We ran r²SCAN on Zr9O10 in Pnma, #62 and found that its calculated density is 6.82 g/cc, its ΔE vs. competing phases is 76 meV per atom, its crystal binding energy relative to isolated atoms is 7.15 eV atom⁻¹ and its DOS at EF is 0.01 per eV per atom.
When delafossite PtCoO2 (0001) on cubic HfN (100) is calculated with r²SCAN+rVV10, the work of separation W_sep is 5.23 J/m2, the minimum interfacial distance is 2.47 angstrom and the contact potential across the interface is 3.09 eV.